Calculated properties

reaction Ru(C2H5)Cp(CO)2* + O* → Ru(cyclo[CCHCHCHCH])(C2H5)(CO)2* + OH* on Ru(0001) precovered with 7.5 O per nm², 1.59 nm² surface supercell by optB88-vdW//rev-vdW-DF2 (remark: the same calculation in rev-vdW-DF2 missed its lab check on clean surfaces' barriers; the clean surface's cell may differ in width) -> energy of the transition state less that on the clean surface, both relative to the gas 1.02 eV
the reaction MoOCl4* → MoCl4* + O* on Mo(110) precovered with 23.2 B per nm², 1.12 nm² cell by r²SCAN+rVV10//rev-vdW-DF2 (remark: the same calculation in rev-vdW-DF2 missed its lab check on clean surfaces' barriers; an earlier saddle may be higher; it binds differently on the clean surface) -> energy of the transition state less that on the clean surface, both relative to the gas 5.20 eV